Simulation summary

Task: estimate the r²SCAN result for In2(BO2)(BO3) in P1 (no spin).
Answer: density 5.22 g/cm³ and cohesive energy 5.41 eV/atom

Task: estimate the r²SCAN result for Al4SiO8 in C2/m, monoclinic.
Answer: density 3.55 g/cm³, E_hull (compound itself excluded from the hull) 61 meV per atom and cohesive energy 6.40 eV/atom
Experimentally, Al4SiO8 (mullite) has a density of 3.05 g/cm³ (white fused mullite, 75.6% Al2O3).

Q: What does r²SCAN+rVV10 give for AgIn2Te4 in R-3m, rhombohedral (treated as non-magnetic)?
A: The density is 7.11 g/cm³, the cohesive energy is 2.89 eV/atom and the density of states at the Fermi level is 0.725 per eV per atom.

Task: estimate the r²SCAN result for BiRuO4 in P21/c.
Answer: density 8.21 g/cm³, E_hull (compound itself excluded from the hull) -19 meV per atom and cohesive energy 4.52 eV/atom

Q: What does r²SCAN+rVV10 give for CsTeF5 in Pnma?
A: The density is 4.47 g/cm³, the E_hull (compound itself excluded from the hull) is -48 meV per atom and the cohesive energy is 3.73 eV/atom.
Experiment gives it a density of 4.12 g/cm³ (orthorhombic, single crystal, measured density).

Task: estimate the r²SCAN+rVV10 result for CeNi4Zn in P-6m2, hexagonal.
Answer: density 8.83 g/cm³, E_hull (compound itself excluded from the hull) 59 meV per atom, cohesive energy 4.57 eV/atom and density of states at the Fermi level 0.91 per eV per atom

Q: What does PBEsol give for MgAlSi in Pnma?
A: The density is 2.51 g/cm³, the E_hull (compound itself excluded from the hull) is 11 meV per atom and the density of states at the Fermi level is 0.28 per eV per atom.

Task: estimate the r²SCAN result for BaGe2P2 in P42mc, tetragonal.
Answer: density 4.57 g/cm³, E_hull (compound itself excluded from the hull) -21 meV per atom and cohesive energy 3.94 eV/atom
In the lab, it shows a density of 4.6 g/cm³ (single crystal, measured density).

Q: What does optB86b-vdW give for orthorhombic GeS in Pnma, orthorhombic?
A: The density is 4.20 g/cm³ and the E_hull (compound itself excluded from the hull) is -77 meV per atom.
Experimentally, GeS (Pnma) has a density of 4.24 g/cm³ (single crystal, 298 K).

Task: estimate the PBEsol result for Cu3Ti-type Cu3Sn.
Answer: density 9.30 g/cm³, E_hull (compound itself excluded from the hull) 14 meV per atom and density of states at the Fermi level 0.25 per eV per atom
Measurements on it find a density of 8.9 g/cm³ (orthorhombic Cu3Ti type).

Q: What does r²SCAN give for MnPt5Sb in P4/mmm, tetragonal?
A: The density is 16.21 g/cm³, the E_hull (compound itself excluded from the hull) is -10 meV per atom, the cohesive energy is 5.34 eV/atom and the density of states at the Fermi level is 0.42 per eV per atom.

Task: estimate the r²SCAN result for ZrBeB in P63/mmc, hexagonal.
Answer: density 5.24 g/cm³, E_hull (compound itself excluded from the hull) 20 meV per atom, cohesive energy 5.86 eV/atom and density of states at the Fermi level 0.36 per eV per atom

Task: estimate the r²SCAN result for ordered Ta0.5Nb0.5 in Cmmm, orthorhombic.
Answer: density 12.60 g/cm³, E_hull (compound itself excluded from the hull) 9 meV per atom, cohesive energy 7.19 eV/atom and density of states at the Fermi level 1.34 per eV per atom

Task: estimate the r²SCAN result for SrSbO3 in P21/c.
Answer: density 5.97 g/cm³, E_hull (compound itself excluded from the hull) 128 meV per atom and cohesive energy 4.77 eV/atom

Q: What does r²SCAN give for Na2Ca3Cl8 in R-3m?
A: The density is 2.03 g/cm³ and the cohesive energy is 3.97 eV/atom.

Task: estimate the r²SCAN+rVV10 result for AuSb3 in R-3m, rhombohedral.
Answer: density 9.15 g/cm³, E_hull (compound itself excluded from the hull) 43 meV per atom, cohesive energy 3.05 eV/atom and density of states at the Fermi level 0.45 per eV per atom

Q: What does r²SCAN+rVV10 give for Bi2CdTe4 in R-3m, rhombohedral (treated as non-magnetic)?
A: The density is 7.51 g/cm³ and the cohesive energy is 2.67 eV/atom.

Q: What does r²SCAN+rVV10 give for kesterite-type Cu2MgSnSe4?
A: The density is 5.14 g/cm³, the E_hull (compound itself excluded from the hull) is 30 meV per atom and the cohesive energy is 3.64 eV/atom.
In experiments on Cu2MgSnSe4 (tetragonal, I-42m), the density is 5.188 g/cm³ (directly measured density).

Q: What does r²SCAN give for Nd2Sn2O7 in Fd-3m, cubic?
A: The density is 7.08 g/cm³ and the E_hull (compound itself excluded from the hull) is -123 meV per atom.

Task: estimate the r²SCAN result for Al32F in P-43m (no spin).
Answer: density 2.80 g/cm³, cohesive energy 3.58 eV/atom and density of states at the Fermi level 0.395 per eV per atom

Task: estimate the r²SCAN result for Zr4SiC2 in P63/mmc, hexagonal.
Answer: density 5.92 g/cm³, E_hull (compound itself excluded from the hull) 178 meV per atom, cohesive energy 6.86 eV/atom and density of states at the Fermi level 0.43 per eV per atom

Task: estimate the optB86b-vdW result for InGeTe3 in P-31m.
Answer: density 5.96 g/cm³ and E_hull (compound itself excluded from the hull) 9 meV per atom

Task: estimate the r²SCAN result for Cr2VTe4 in C2/m, monoclinic.
Answer: density 6.30 g/cm³, E_hull (compound itself excluded from the hull) 2 meV per atom, cohesive energy 3.47 eV/atom and density of states at the Fermi level 0.33 per eV per atom

Task: estimate the r²SCAN+rVV10 result for SnGeSe2 in Pmc21.
Answer: density 5.73 g/cm³, E_hull (compound itself excluded from the hull) 21 meV per atom and cohesive energy 3.57 eV/atom

Task: estimate the r²SCAN result for Zn7FeTa16N32 in P1.
Answer: density 9.59 g/cm³, E_hull (compound itself excluded from the hull) 35 meV per atom and cohesive energy 6.26 eV/atom

Q: What does r²SCAN give for Ca3Pt4ZnAl6 in Immm, orthorhombic?
A: The density is 7.01 g/cm³, the E_hull (compound itself excluded from the hull) is 40 meV per atom, the cohesive energy is 4.62 eV/atom and the density of states at the Fermi level is 0.44 per eV per atom.

Q: What does r²SCAN give for Hg15Cd16NiO16Se16 in P1?
A: The density is 7.79 g/cm³, the E_hull (compound itself excluded from the hull) is 136 meV per atom and the cohesive energy is 2.43 eV/atom.

Task: estimate the r²SCAN result for Sm2Cu2Tl in P4/mbm, tetragonal.
Answer: density 9.45 g/cm³, E_hull (compound itself excluded from the hull) 15 meV per atom and density of states at the Fermi level 0.70 per eV per atom

Q: What does r²SCAN+rVV10 give for Ti6AuZn in Pm-3, cubic?
A: The density is 7.07 g/cm³, the E_hull (compound itself excluded from the hull) is 10 meV per atom, the cohesive energy is 4.63 eV/atom and the density of states at the Fermi level is 1.07 per eV per atom.

Task: estimate the r²SCAN result for YGe3 in Cmcm, orthorhombic.
Answer: density 6.16 g/cm³, E_hull (compound itself excluded from the hull) 43 meV per atom, cohesive energy 4.41 eV/atom and density of states at the Fermi level 0.30 per eV per atom

Task: estimate the r²SCAN result for cubic SrTiO3 in Pm-3m, cubic.
Answer: density 5.10 g/cm³ and E_hull (compound itself excluded from the hull) -46 meV per atom
Experimentally, SrTiO3 (Pm-3m) has a density of 5.13 g/cm³ (isometric, single crystal).

Task: estimate the r²SCAN+rVV10 result for K2NaAlAs2 in Ibam, orthorhombic.
Answer: density 2.89 g/cm³, E_hull (compound itself excluded from the hull) -64 meV per atom and cohesive energy 2.87 eV/atom
Experimentally, it has a density of 2.85 g/cm³ (orthorhombic, X-ray density).